Crystal	Symmetry	Method	Result
orthorhombic SrNiIn$_{4}$	Cmcm	r2SCAN	states at the Fermi level per eV per atom of its element (Sr 4d) 0.33; states at the Fermi level per eV per atom of its element (Ni 3d) 0.41; states at the Fermi level per eV per atom of its element (In 5s) 0.067; states at the Fermi level per eV per atom of its element (In 5p) 0.28
tetragonal Sc$_{5}$Ni$_{4}$Ag	P4/mmm	r2SCAN	permittivity at 633 nm (ε1) -0.91; permittivity at 633 nm (ε2) 7.0